{"formula": "bare TiN(100) versus amorphous SiO2 with 4.1 OH per nm²", "case": "initial uptake of bis(ethylbenzene)molybdenum with no inhibitor, precursor at 10 Pa", "xc": "transition-state theory on rev-vdW-DF2//r2SCAN+rVV10 (no better than guessing on published processes)", "remark": "this method missed its lab check on sticking probabilities; first steps on ideal surfaces, not a film's selectivity; one patch of a glass that a learned potential made; the limits are for a further step that takes 1 s or no time; the slab has a lower form; this approach missed its lab check on selectivity; uptake on SiO2 is rough; uptake on TiN(100) may be too high", "lower limit of log10 of the uptake rate on TiN(100) over that on SiO2 (150 °C)": -0.6, "lower limit of log10 of the uptake rate on TiN(100) over that on SiO2 (250 °C)": -0.5, "lower limit of log10 of the uptake rate on TiN(100) over that on SiO2 (350 °C)": -0.4, "upper limit of log10 of the uptake rate on TiN(100) over that on SiO2 (150 °C)": 1.8, "upper limit of log10 of the uptake rate on TiN(100) over that on SiO2 (250 °C)": 4.1, "upper limit of log10 of the uptake rate on TiN(100) over that on SiO2 (350 °C)": 5.7}